Task: estimate the harmonic transition-state theory on r2SCAN+rVV10//rev-vdW-DF2 result for (CH₃)₂NNH₂* → N(CH₃)₂* + NH₂* on CH₂CHCH₂-precovered Mo(110) (2.7 CH₂CHCH₂/nm²) (slab cell with a surface area of 1.12 nm²) (remark: the same calculation in rev-vdW-DF2 missed its lab check on clean surfaces' barriers; the layer rearranges into a higher form than its reference, and a lower one may exist; any barrier to entering the layer is left out; may be too fast, as any rise to the separated fragments isn't counted).
Answer: decadic logarithm of the reactive sticking coefficient at 300 °C in the absence of blocking by the layer 0.0

Q: What does harmonic transition-state theory on r2SCAN+rVV10//rev-vdW-DF2 give for CH₃CH₂I(ads) → CH₂CH₂I(ads) + H(ads) on MeCp-covered Ru(0001) (1.9 MeCp/nm²) (slab cell with a surface area of 1.59 nm²) (remark: the same calculation in rev-vdW-DF2 missed its lab check on clean surfaces' barriers; any barrier to entering the layer is left out; the saddle is mainly another motion than the bond's breaking; further bonds break past the saddle)?
A: The decadic logarithm of the reactive sticking coefficient at 300 °C in the absence of blocking by the layer is 0.0.

Task: estimate the harmonic transition-state theory on r2SCAN+rVV10//rev-vdW-DF2 result for H abstraction from CH₃OH* forming CH₃O* and H* on Ir(211) functionalized with 1.6 acac per nm² (1.82 nm² cell, acac: acetylacetonate) (remark: the same calculation in rev-vdW-DF2 missed its lab check on clean surfaces' barriers; the layer has a lower arrangement that the search missed; the barrier may be too high, as the path starts above the reactants' lowest state; the search may have missed a lower arrangement of the layer; any barrier to entering the layer is left out).
Answer: decadic logarithm of the reactive sticking coefficient at 300 °C in the absence of blocking by the layer -0.3